r2SCAN run on monoclinic beryllium arsenide (BeAs2) (P21/c, monoclinic) finished: √⟨u_a²⟩ of Be at 298 K = 0.091 angstrom, root-mean-square displacement of beryllium atoms along b at 298 K = 0.091 angstrom, u_rms,∥c(Be, 298 K) = 0.089 angstrom, √⟨u_a²⟩ of As at 298 K = 0.078 angstrom, root-mean-square displacement of arsenic atoms along b at 298 K = 0.077 angstrom, u_rms,∥c(As, 298 K) = 0.077 angstrom
r2SCAN run on orthorhombic BaGe6N8 (Imm2, orthorhombic) finished: hull distance = 0.0 meV atom⁻¹, atomization energy per atom = 4.60 eV/atom, mass density = 5.48 g/cm^3
r2SCAN+U run on monoclinic strontium vanadium oxide (SrV6O11) (Cc, monoclinic) (remark: without LO-TO splitting) finished: highest phonon wavenumber at q = 0 (without LO–TO splitting) = 738 cm^-1
r2SCAN run on theta-alumina (C2/m, monoclinic) finished: Al-projected ⟨ω_ph⟩ = 451 cm^-1, O-projected ⟨ω_ph⟩ = 532 cm^-1